- Ti2Co [I4/mcm, no. 140]: r2SCAN magnetic moment per atom 0.00 μ_B/atom
- CeOs2B2C [I4/mmm]: r2SCAN magnetic moment per atom 0.00 μ_B/atom
- NaTlO2 [R-3m, no. 166]: r2SCANh magnetic moment per atom 0.00 μ_B/atom
- CrSi2O5 [Imma, no. 74]: r2SCAN+U magnetic moment per atom 0.00 μ_B/atom
- TlAgTe [Pnma, no. 62]: HSE06 magnetic moment per atom 0.00 μ_B/atom
- ReNi2Ir3 [P-62m]: r2SCAN magnetic moment per atom 0.00 μ_B/atom
- Co2O2(SO4)·3H2O [P-1, no. 2]: r2SCAN+rVV10 magnetic moment per atom 0.00 μ_B/atom
- NaTaSe2 [P63/mmc]: r2SCAN magnetic moment per atom 0.00 μ_B/atom
- Be(HCO2)2 [I-42d]: PBE magnetic moment per atom 0.00 μ_B/atom
- Ba2HgWO6 [I4/m]: HSEsol magnetic moment per atom 0.00 μ_B/atom
- BaMgHgAs2 [P3m1, no. 156]: r2SCAN+rVV10 magnetic moment per atom 0.00 μ_B/atom
- AgFe2OF5 [Imm2, no. 44]: r2SCAN+U magnetic moment per atom 0.00 μ_B/atom
- double perovskite Sr2NdBiO6: r2SCAN (remark: 4f moments left out) magnetic moment per atom 0.00 μ_B/atom
- GdNbN2 [P63/mmc, no. 194]: r2SCAN magnetic moment per atom 1.75 μ_B/atom
- LaSeI [Pnma]: PBE magnetic moment per atom 0.00 μ_B/atom
- CoFe2S6 [P21, no. 4]: r2SCAN+rVV10 magnetic moment per atom 0.11 μ_B/atom
- BaMgIn [Pnma, no. 62]: PBE magnetic moment per atom 0.00 μ_B/atom
- Ca2(SO3)(SO4) [P-1, no. 2]: r2SCANh magnetic moment per atom 0.00 μ_B/atom
- YbBe2N2 [Fddd, no. 70]: PBE magnetic moment per atom 0.00 μ_B/atom
- Li2Cd2O3 [C2/m, no. 12]: r2SCAN magnetic moment per atom 0.00 μ_B/atom
- Nb2ZnBi2 [Immm]: PBE magnetic moment per atom 0.00 μ_B/atom
- AgFe(CO3)2 [R-3]: r2SCAN magnetic moment per atom 0.00 μ_B/atom
- BaGaSn [P63mc, no. 186]: r2SCAN magnetic moment per atom 0.00 μ_B/atom
- ZnBe2N2 [R3m, no. 160]: HSE06 magnetic moment per atom 0.00 μ_B/atom